Computed values

We ran r²SCAN on SnTl3Zr12 [Im-3m] and found that its net magnetic moment μ is 0.00 μ_B/atom.
We ran r²SCAN on Sc4TaRu5 [P4/mmm] and found that its net magnetic moment μ is 0.00 μ_B/atom.
We ran r²SCAN on LaPt2B2C (lanthanum platinum borocarbide) [I4/mmm] and found that its net magnetic moment μ is 0.00 μ_B/atom.
When ClSTi [Pmmn] is calculated with r2SCAN+rVV10, the net magnetic moment μ is 0.00 μ_B/atom.
We ran r²SCAN on HfO6SrTe [P312] and found that its net magnetic moment μ is 0.00 μ_B/atom.
We ran r²SCAN on NiAs-type CuSn and found that its net magnetic moment μ is 0.00 μ_B/atom.
We ran r²SCAN on AgCu4Sm [F-43m] (remark: 4f moments left out) and found that its net magnetic moment μ is 0.00 μ_B/atom.
When Cu2MnAlSe4 [I-4] is calculated with HSE (remark: the magnetic order is undecided), the net magnetic moment μ is 0.50 μ_B/atom.
We ran r2SCAN+rVV10 on BeClH [Cmc2_1] and found that its net magnetic moment μ is 0.00 μ_B/atom.
When Na2Pb3Tl4 [C2/m] is calculated with r²SCAN, the net magnetic moment μ is 0.00 μ_B/atom.
We ran GGA-PBEsol on In2SnY [P4/mmm] and found that its net magnetic moment μ is 0.00 μ_B/atom.
We ran r²SCAN on GaSeY2 [Cmcm] and found that its net magnetic moment μ is 0.00 μ_B/atom.
When As2CuGa3Se2 [P-4m2] is calculated with r2SCANh, the net magnetic moment μ is 0.00 μ_B/atom.
When Nb3O6Ti [R-3] is calculated with r2SCAN+U+rVV10, the net magnetic moment μ is 0.00 μ_B/atom.
We ran HSE06+D3 on cubic cadmium sulphide [F-43m] and found that its net magnetic moment μ is 0.00 μ_B/atom.
When C15 ZrCo2 [Fd-3m] is calculated with r²SCAN, the net magnetic moment μ is 0.67 μ_B/atom.
When LiSe2Zr [P-3m1] is calculated with r2SCAN+rVV10, the net magnetic moment μ is 0.00 μ_B/atom.
We ran r2SCAN+U on n = 2 Ruddlesden–Popper O7Sr3Ti2 and found that its net magnetic moment μ is 0.00 μ_B/atom.
We ran HSE on BaBi2Nb2O9 [I4/mmm] and found that its net magnetic moment μ is 0.00 μ_B/atom.
We ran r2SCANh on MgO4Zn3 [Cm] and found that its net magnetic moment μ is 0.00 μ_B/atom.
When Y6Ni2Pt [Immm] is calculated with r²SCAN, the net magnetic moment μ is 0.00 μ_B/atom.
When Cd2HgMgSe4 [I-42m] is calculated with r²SCAN, the net magnetic moment μ is 0.00 μ_B/atom.
We ran r²SCAN on Au2GePd8 [C2/m] and found that its net magnetic moment μ is 0.00 μ_B/atom.
We ran PBE0 on F5KZr [P-1] and found that its net magnetic moment μ is 0.00 μ_B/atom.
We ran r2SCAN+rVV10 on SmP3O9 (samarium metaphosphate) [C222_1] (remark: 4f moments left out) and found that its net magnetic moment μ is 0.00 μ_B/atom.
When BiCd4O(BO3)3 [Cm] is calculated with HSE, the net magnetic moment μ is 0.00 μ_B/atom.
When Bi2O2Se3Sr2 [C2/m] is calculated with r2SCAN+rVV10, the net magnetic moment μ is 0.00 μ_B/atom.
We ran r²SCAN on Mg2O9V4 [C2/c] and found that its net magnetic moment μ is 0.00 μ_B/atom.
We ran r²SCAN on LiScGe2O6 [P21/c] and found that its net magnetic moment μ is 0.00 μ_B/atom.
We ran HSE on Li3AsO4 [Pmn21] and found that its net magnetic moment μ is 0.00 μ_B/atom.
When AlY [Cmcm] is calculated with r²SCAN (remark: the magnetic order is undecided), the net magnetic moment μ is 0.20 μ_B/atom.
We ran r²SCAN on MgZr3 [Pm-3n] and found that its net magnetic moment μ is 0.00 μ_B/atom.